Simulation summary

Calculations on RuH(PF3)(a) → RuH(a) + PF3(a) at the Al-terminated RuAl(100) surface with optB88-vdW//rev-vdW-DF2 (remark: this method puts whole depositions too far uphill; an adsorbate has partly split) yield a reaction energy (each species adsorbed separately) of 0.18 eV. Calculations on C2H6 dissociation (C2H6* → 2 CH3*) on the Si termination of PtSi(011) (b < a < c setting) with rev-vdW-DF2 (remark: not checked against measurements) yield a reaction energy (each species adsorbed separately) of -1.61 eV.